Within PBEsol, the band of the O-H stretch of hydrogen-bonded OH bonded to Si (the higher in wavenumber of 2 such; one mode per cell) at the reacting site after the step O-H* + Hf(OMe)4 → O-Hf(OMe)3* + MeOH on low-cristobalite SiO₂(101) (single-silanol coverage: 4.9 nm⁻²) (lateral cell size 1.6 nm²) (remark: not checked against measurements; the product may have lower forms; rough, from few k-points) is found to have an infrared intensity (per cell, summed over both in-plane directions) of 1100 km/mol.